Q: What does r2SCAN ΔSCF give for the H_i-V_As associate in CuAu-type InGaAs2 (In and Ga in alternate (001) planes (the real alloy is mostly random), charge +2, atom: As with 2 Ga at 2.49 Å and 2 In at 2.66 to 2.68 Å, 4.0 Å from the defect) (remark: such values missed their lab check; one k-point can split like atoms by about 0.3 eV)?
A: The core-level As 3d binding-energy shift (relative to the perfect crystal) is 0.53 eV, the initial-state part of the As 3d shift (relative to the perfect crystal) is 0.58 eV and the final-state (screening) part of the As 3d shift (relative to the perfect crystal) is -0.05 eV.

Q: What does HSE06 ΔSCF on r2SCAN geometries give for O on As's site next to interstitial H in zinc-blende GaAs [F-43m] (charge 0, atom: As with 4 Ga at 2.43 to 2.44 Å, 3.3 Å from the defect) (remark: such values missed their lab check; one k-point can split like atoms by about 0.3 eV)?
A: The core-level As 3d binding-energy shift (relative to the perfect crystal) is -0.12 eV.